Computed values

1. Ga$_3$AlS$_6$ (gallium aluminum sulfide) (space group Cm, #8), neutral gallium monovacancy (site 3 of 3), 30 atoms per supercell: GGA-PBE net spin magnetisation per cell 1 μB, maximum site-projected spin moment 0.195 μB
2. 4H-Ge, indium at a substitutional site (site 1 of 2), In doping level: 12.5%: HSEsol (remark: doubtful) net spin magnetisation per cell 0.000 μB, maximum site-projected spin moment 0.000 μB
3. ordered MgS0.25Se0.25Te0.5 (space group Pm), Br replacing Se, 1 in every 4 substituted: PBE+D3(BJ) (remark: doubtful) net spin magnetisation per cell 0.051 μB, maximum site-projected spin moment 0.020 μB
4. InGa2AlO6 (space group R3), Zn substituting for In, 1 in 4: LDA (remark: doubtful) net spin magnetisation per cell 1 μB
5. Hf$_3$ZrO$_8$ (hafnium zirconium oxide) (space group Amm2, #38), fluorine atom occupying an oxygen lattice site (site 2 of 6), 1-in-16 replacement: LDA net spin magnetisation per cell 0.964 μB, maximum site-projected spin moment 0.230 μB
6. ScAl2N3 (space group P3m1), neutral N vacancy (next to 1 Al and 3 Sc), 24-atom cell: GGA-PBE (remark: doubtful: the moment doesn't fit the electron count, so bands are partly filled on this k-mesh) net spin magnetisation per cell 0.875 μB, maximum site-projected spin moment 0.070 μB
7. In$_2$SeS (space group P6$_3$mc, #186), phosphorus atom occupying a sulfur lattice site, 1-in-8 replacement: LDA (remark: doubtful: the moment doesn't fit the electron count, so bands are partly filled on this k-mesh) net spin magnetisation per cell 0.556 μB, maximum site-projected spin moment 0.064 μB
8. CrSiTe$_3$ (space group R$\bar{3}$, #148), neutral chromium interstitial, 30 atoms per supercell: LDA (remark: doubtful: the moment doesn't fit the electron count, so bands are partly filled on this k-mesh) net spin magnetisation per cell 23.11 μB, maximum site-projected spin moment 3.381 μB
9. α-PtO2 (space group P-3m1), Br substituting for O, 1 in 18: TPSS (remark: doubtful: the moment doesn't fit the electron count, so bands are partly filled on this k-mesh) net spin magnetisation per cell 0.852 μB, maximum site-projected spin moment 0.133 μB
10. TiSiC$_2$ (space group P3m1, #156), phosphorus atom occupying a carbon lattice site (site 6 of 6), 1-in-24 replacement: LDA (remark: doubtful: the moment doesn't fit the electron count, so bands are partly filled on this k-mesh) net spin magnetisation per cell 0.554 μB, maximum site-projected spin moment 0.065 μB
11. In$_4$Sb$_3$As (space group P$\bar{4}$3m, #215), neutral indium monovacancy, 32 atoms per supercell: LDA (remark: doubtful) net spin magnetisation per cell 0.922 μB
12. PbSnF$_4$ (lead tin fluoride) (space group C222$_1$, #20), indium atom occupying a tin lattice site, 1-in-4 replacement: LDA (remark: doubtful) net spin magnetisation per cell 1 μB
13. MoVS$_2$Se$_2$ (space group P$\bar{6}$m2, #187), neutral molybdenum antisite on the vanadium site, 24 atoms per supercell: PBE+D3(BJ) net spin magnetisation per cell 0.002 μB, maximum site-projected spin moment 0.001 μB
14. GaAlN2 (space group Pmn21), C substituting for N (next to 1 Al and 3 Ga), 1 in 16: GGA-PBE (remark: doubtful: the moment doesn't fit the electron count, so bands are partly filled on this k-mesh) net spin magnetisation per cell 0.883 μB, maximum site-projected spin moment 0.130 μB
15. AlN (space group F-43m), Cd substituting for Al, 1 in 27: GGA-PBE net spin magnetisation per cell 1 μB, maximum site-projected spin moment 0.123 μB
16. TiV2MoO10 (space group P4mm), Cl substituting for O (next to 1 V), 10% Cl: PBEsol+U net spin magnetisation per cell 1 μB, maximum site-projected spin moment 0.829 μB
17. Li$_2$HfWO$_6$ (lithium hafnium tungsten oxide) (space group R3, #146), vanadium atom occupying a hafnium lattice site, 1-in-4 replacement: GGA-PBE (remark: doubtful) net spin magnetisation per cell 0.999 μB
18. ZrTiO4 (space group P2/c), V substituting for Zr, 1 in 6: r2SCAN+rVV10 net spin magnetisation per cell 1 μB, maximum site-projected spin moment 0.717 μB
19. CdZn$_5$O$_6$ (cadmium zinc oxide) (space group P3m1, #156), neutral zinc monovacancy (site 3 of 5), 48 atoms per supercell: r²SCAN (remark: doubtful: the moment doesn't fit the electron count, so bands are partly filled on this k-mesh) net spin magnetisation per cell 1.75 μB, maximum site-projected spin moment 0.343 μB
20. Al$_2$AsP (space group P$\bar{4}$m2, #115), germanium atom occupying an aluminum lattice site, 1-in-16 replacement: PBE+D3(BJ) (remark: doubtful: the moment doesn't fit the electron count, so bands are partly filled on this k-mesh) net spin magnetisation per cell 0.823 μB, maximum site-projected spin moment 0.116 μB
21. Mg$_4$SnGeSi$_2$N$_8$ (space group P1, #1), neutral silicon monovacancy (site 1 of 2), 32 atoms per supercell: optB88-vdW net spin magnetisation per cell 2.003 μB, maximum site-projected spin moment 0.495 μB
22. Li$_2$TaNbO$_6$ (lithium tantalum niobium oxide) (space group R3, #146), neutral interstitial fluorine, 40 atoms per supercell: GGA-PBEsol net spin magnetisation per cell 1 μB, maximum site-projected spin moment 0.158 μB
23. ThTi$_2$O$_6$ (thorium titanium oxide) (space group C2/c, #15), indium atom occupying a titanium lattice site, In doping level: 25%: GGA-PBEsol net spin magnetisation per cell 1 μB, maximum site-projected spin moment 0.183 μB
24. CdZnSn$_2$Sb$_4$ (cadmium zinc tin antimonide) (space group I$\bar{4}$, #82), niobium atom occupying a tin lattice site (site 2 of 2), 1-in-8 replacement: GGA-PBE net spin magnetisation per cell 0.929 μB, maximum site-projected spin moment 0.621 μB
25. ZrTiS4 (space group P-3m1), neutral S vacancy (next to 3 Zr), 24-atom cell: LDA (remark: doubtful) net spin magnetisation per cell 0.486 μB, maximum site-projected spin moment 0.123 μB
26. CdBe$_3$SSe$_3$ (space group R3m, #160), iodine atom occupying a sulfur lattice site, 1-in-4 replacement: rev-vdW-DF2 (remark: doubtful) net spin magnetisation per cell 0.221 μB, maximum site-projected spin moment 0.007 μB
27. α-Si$_3$N$_4$, neutral silicon monovacancy (site 2 of 2), 28 atoms per supercell: LDA net spin magnetisation per cell 4 μB, maximum site-projected spin moment 0.906 μB
28. HfZrSe$_4$ (hafnium zirconium selenide) (space group P$\bar{3}$m1, #164), antimony atom occupying a selenium lattice site (next to 3 Hf), 1-in-16 replacement: PBE+D3(BJ) (remark: doubtful) net spin magnetisation per cell 0.446 μB, maximum site-projected spin moment 0.090 μB
29. MnSe (manganese selenide) (space group R$\bar{3}$m, #166), phosphorus atom occupying a selenium lattice site, 1-in-14 replacement: GGA-PBEsol (remark: doubtful) net spin magnetisation per cell 0.001 μB, maximum site-projected spin moment 3.918 μB
30. GeSi2O6 (space group C2), N substituting for O (site 3 of 3), 4.17% N: GGA-PBE net spin magnetisation per cell 1 μB, maximum site-projected spin moment 0.542 μB
31. CsReO$_4$ (cesium rhenium oxide) (space group Fddd, #70), tungsten atom occupying a rhenium lattice site, 1-in-4 replacement: GGA-PBE net spin magnetisation per cell 1 μB, maximum site-projected spin moment 0.201 μB
32. B4 MgO, neutral interstitial fluorine, 36 atoms per supercell: GGA-PBEsol net spin magnetisation per cell 0.929 μB, maximum site-projected spin moment 0.085 μB